* ScGaAl2O6 [R3]: DFT-PBE m$_e$* 0.43 m0